Simulation summary

r²SCAN on r²SCAN+rVV10 geometries predicts that one Ar atom in Hf2Si2O5N2 glass (remark: not checked against measurements; a learned potential made the glass; in some cells the energy may include a settling of the glass) has a dissolution energy at the most favourable site (referenced to the free gas, negative for binding, 5-cell median) of 0.46 eV.

rev-vdW-DF2 gives the reaction Al(N(CH3)2)2(CH3)* → Al(N(CH3)2)2* + CH3* on Al-terminated D023-ZrAl3(110) (remark: this method puts whole depositions too far uphill) a reaction energy with each species adsorbed separately of 0.27 eV.